Compound  System  Method  Remark  Result
bare Ru(0001) surface  Ru atom (in C9H9O3Ru; bonded to 7 C) of the adsorbed product of the step Ru(dmbd)(CO)3 → C9H9O3Ru* + H* (Ru(dmbd)(CO)3 dissociates at a C-H bond of one of the diene's methyls; dmbd = 2,3-dimethylbutadiene), at a coverage of 0.99/nm²  r2SCAN on r2SCAN+rVV10 geometries  the product may have lower forms; a charge-transfer final state, so the main line may lie higher  Ru Bader charge (core-hole state, incl. hole charge) 0.35 e; change in adsorbate Bader electron population from the ground state to the core-hole state (overestimates electron transfer) 0.83
bare RuAl(110)  surface Ru atom (bonded to 6 Al and 4 Ru, and to I of the adsorbate; level with the adsorbate-free surface's top heavy atom; one of 6 alike) beside reacted TiI4 (split into I3Ti (on Al and Ru) and I (on Al and Ru)), coverage 1.00 per nm²  r2SCAN on r2SCAN+rVV10 geometries  other products may be lower  ground-state Bader charge of Ru -1.68 e; Ru Bader charge (core-hole state, incl. hole charge) -1.54 e; initial-state Ru 3d5/2 CLS range over like atoms (max − min) 0.08 eV